Simulation summary

Cr3Mn3Te8 [R-3m], P substituting for Te (next to 3 Cr and 1 Mn), 1 in 16
functional: r²SCAN
substitutional energy: 0.85 eV

wurtzite gallium(III) phosphide, Ir dopant on a Ga site, site fraction 1/18
functional: HSE06
remark: doubtful: it includes the strain energy of another functional's geometry
substitutional energy: 2.24 eV

triclinic Y$_5$Ir$_2$ intermetallic [P$\bar{1}$, no. 2], Ru dopant on an Ir site, site fraction 1/8
functional: r²SCAN
substitutional energy: 1.24 eV

CaCo5 [P6/mmm], La substituting for Ca, 1 in 6
functional: BEEF-vdW
remark: doubtful: it includes the strain energy of another functional's geometry
substitutional energy: -0.72 eV

Sc6In2O [Fm-3m], Si substituting for In, 1 in 8
functional: GGA-PBEsol
substitutional energy: -0.16 eV

monoclinic ordered In$_{0.5}$Al$_{0.5}$P [Pm, no. 6], C dopant on a P site (site 1 of 6), site fraction 1/12
functional: WC
remark: doubtful: it includes the strain energy of another functional's geometry
substitutional energy: 3.06 eV

trigonal lanthanum iridium telluride La$_6$IrTe$_2$ [P31m, no. 157], P dopant on a Te site, site fraction 1/6
functional: optPBE-vdW
remark: doubtful: it includes the strain energy of another functional's geometry
substitutional energy: 0.40 eV

Sc7Cl12 [R-3], Al substituting for Sc (6-fold site), 1 in 14
functional: GGA-PBEsol
substitutional energy: 3.00 eV

orthorhombic NbRh intermetallic [Pmma, no. 51], Ag dopant on a Rh site (site 1 of 2), site fraction 1/12
functional: PET-MAD-S 1.6 (machine-learned potential)
substitutional energy: 1.72 eV

Nb6WCN6 [No. 8], substitutional phosphorus impurity at the nitrogen site (site 3 of 6), substitution level 1/12
functional: BEEF-vdW
remark: doubtful: it includes the strain energy of another functional's geometry
substitutional energy: 2.27 eV

triclinic Na$_2$ZrGe$_2$O$_7$ [P$\bar{1}$, no. 2], N dopant on an O site (site 4 of 7), site fraction 1/14
functional: r²SCAN
substitutional energy: 5.00 eV

tetragonal lanthanum yttrium selenide La$_4$YSe$_5$ [I4/mmm, no. 139], P dopant on a Se site (next to 6 La), site fraction 1/25
functional: HSE06
substitutional energy: 0.35 eV

tetragonal cesium monouranate (Cs$_2$UO$_4$) [I4/mmm, no. 139], vanadium dopant on a U site, site fraction 1/5
functional: HSE06
remark: doubtful: it includes the strain energy of another functional's geometry
substitutional energy: 6.65 eV

monoclinic Pd$_4$Ag$_3$Cu intermetallic [C2/m, no. 12], Hg dopant on an Ag site (next to 4 Ag and 8 Pd), site fraction 1/12
functional: GGA-PBEsol
substitutional energy: -0.42 eV

magnesium metasilicate post-perovskite, Cr dopant on a Mg site, site fraction 1/12
functional: N12
remark: doubtful: it includes the strain energy of another functional's geometry
substitutional energy: 3.98 eV

Cu2ZnAlTe4 (copper zinc aluminum telluride) [No. 121], substitutional sulfur impurity at the tellurium site, substitution level 1/16
functional: r²SCAN
substitutional energy: -0.63 eV

V6RhGa [Pm-3], Fe substituting for Rh, 1 in 4
functional: PET-OMat-S (machine-learned potential)
substitutional energy: 0.72 eV

orthorhombic tantalum(V) nitride (Ta$_3$N$_5$) [Cmcm, no. 63], Sn dopant on a Ta site (site 2 of 2), site fraction 1/18
functional: r²SCAN
substitutional energy: 6.05 eV

cubic Fe$_2$CoSn intermetallic [F$\bar{4}$3m, no. 216], In dopant on a Sn site, site fraction 1/8
functional: GGA-PBEsol
substitutional energy: 0.57 eV

monoclinic Pb$_7$S$_3$SeTe$_3$ [Cm, no. 8], Li dopant on a Pb site (site 4 of 7), site fraction 1/21
functional: GGA-PBEsol
substitutional energy: -0.36 eV

trigonal In$_5$Ga$_3$Te$_4$Se$_4$ [P3m1, no. 156], As dopant on a Se site (site 2 of 4), site fraction 1/12
functional: rVV10
substitutional energy: 1.01 eV

L21 TiPd$_2$Sn, Ag dopant on a Pd site, site fraction 1/16
functional: r²SCAN+rVV10
substitutional energy: 1.34 eV

orthorhombic zirconium gallium nitride Zr$_3$GaN [Cmcm, no. 63], O dopant on a N site, site fraction 1/6
functional: GGA-PBEsol
substitutional energy: -1.53 eV

monoclinic Ge$_{11}$Si [C2, no. 5], As dopant on a Si site, site fraction 1/4
functional: SevenNet-l3i5 (machine-learned potential)
substitutional energy: 0.16 eV

Lu$_2$Ir$_2$O$_7$ pyrochlore, S dopant on an O site (next to 4 Lu), site fraction 1/28
functional: vdW-DF
remark: doubtful: it includes the strain energy of another functional's geometry
substitutional energy: 5.21 eV

monoclinic ordered Zr$_{0.5}$Ti$_{0.5}$Se$_2$ [P2/m, no. 10], Bi dopant on a Zr site, site fraction 1/4
functional: MS-B86bl
remark: doubtful: it includes the strain energy of another functional's geometry
substitutional energy: 4.07 eV

orthorhombic ordered Ga$_{0.875}$Al$_{0.125}$As [Fmm2, no. 42], Si dopant on a Ga site (site 2 of 3), site fraction 1/14
functional: HSE06
remark: doubtful: it includes the strain energy of another functional's geometry
substitutional energy: 1.96 eV

ScCoFeGe2 [I-4m2], Ni substituting for Fe, 1 in 5
functional: GGA-PBEsol
substitutional energy: -0.50 eV

monoclinic calcium lanthanum aluminum nitride Ca$_2$LaAlN [P2/m, no. 10], Fe dopant on an Al site, site fraction 1/6
functional: HSE06
remark: doubtful: the cell isn't fully relaxed
substitutional energy: 1.59 eV

orthorhombic CdZn$_4$S$_2$Se$_3$ [Imm2, no. 44], I dopant on a S site (next to 4 Zn), site fraction 1/6
functional: GGA-PBEsol
remark: doubtful
substitutional energy: 1.99 eV

rhombohedral tantalum(IV) sulfide (TaS$_2$) [R$\bar{3}$m, no. 166], Li dopant on a Ta site, site fraction 1/8
functional: r²SCAN
remark: doubtful: it includes the strain energy of another functional's geometry
substitutional energy: 1.17 eV

HgPo [P3121], Cu substituting for Hg, 1 in 12
functional: optPBE-vdW
remark: doubtful: it includes the strain energy of another functional's geometry
substitutional energy: 0.46 eV